r2SCAN meta-GGA gives a neutral Pt-on-Y antisite in MgYPt6 (space group P4/mmm) (32-atom cell) a density of states within about 0.4 eV of the Fermi level of 0.780 states/eV per atom. r2SCAN meta-GGA predicts that a neutral Zn vacancy (site 2 of 2) in MgZn3Si2O8 (space group C2) (28-atom cell) has a mean outward shift of the defect site's first shell of neighbours of 0.144 Å and a largest shift of a host atom of 0.330 Å. rVV10 gives Se$_\text{S}$ (site 6 of 8) in trigonal HfSn$_{2}$PtS$_{8}$ (space group P3m1) (sublattice concentration 1/24) a substitution energy of 0.38 eV. HSE06 hybrid DFT gives cubic FeCoNiAl (space group F$\bar{4}$3m) a density of states within about 0.4 eV of the Fermi level of 0.277 states/eV per atom, a spin polarisation near the Fermi level of -24.28 % and a largest spin moment on one atom of 3.530 μB. DFT-LDA predicts that V2Ru2Ga (space group Cmcm) has a calculated band gap of 0.00 eV. r2SCAN meta-GGA gives a slab model of the (100) surface of Sr$_{2}$Ni$_{3}$ (around 8 angstroms thick, outermost strontium swapped out for europium) a net moment of 1.58 μB per atom. r²SCAN+SOC predicts that YCu2As2 (space group P-3m1) has a density of states within about 0.2 eV of the Fermi level of 0.453 states/eV per atom. HISS gives trigonal TaSeTe (space group P3m1) a calculated band gap of 0.00 eV. r2SCAN meta-GGA predicts that V$_\text{Ag}^{×}$ (next to 6 Ag, 2 Au and 4 Pt) in orthorhombic PtAuAg$_{2}$ (space group Pmm2) (simulation box of 32 atoms) has a mean outward shift of the defect site's first shell of neighbours of -0.042 Å and a largest shift of a host atom of 0.166 Å. HSE06 hybrid DFT gives orthorhombic Co$_{2}$NiPt$_{2}$ (space group Amm2) (remark: doubtful: it includes the strain energy of another functional's geometry) an energy of formation of -0.33 eV per atom. r2SCAN meta-GGA gives a neutral Au vacancy (next to 4 Al, 6 Au, 3 Mg and 1 Sc) in MgScAu4Al2 (space group R-3m) (32-atom cell) a density of states within about 0.4 eV of the Fermi level of 0.388 states/eV per atom. DFT (PBEsol) gives As$_\text{i}^{×}$ in rhombohedral La$_{8}$AsTe$_{4}$S$_{3}$ (space group R$\bar{3}$m) (32-atom supercell, elemental reference states) a defect formation energy of 2.18 eV. MACE-MPA-0 (machine-learned potential) gives Sb substituting for Hf in rock-salt HfN (space group Fm-3m) (1 in 27) a substitution energy of 7.40 eV. r2SCAN meta-GGA gives V$_\text{Li}^{×}$ (site 2 of 2) in monoclinic Li$_{3}$AlGa$_{2}$O$_{6}$ (space group C2/m) (simulation box of 36 atoms) a mean outward shift of the defect site's first shell of neighbours of 0.056 Å and a largest shift of a host atom of 0.074 Å. r2SCAN meta-GGA predicts that a (010)-oriented surface of monoclinic BaPbHgO$_{2}$Br$_{2}$ (space group Cm) (4.1 Å thick film) has an ionization potential of 6.17 eV. HSE06 hybrid DFT predicts that Bi$_\text{Pb}$ in hexagonal lead sulphide (space group P6$_{3}$/mmc) (sublattice concentration 1/18) (remark: doubtful: it includes the strain energy of another functional's geometry) has a substitution energy of 1.15 eV.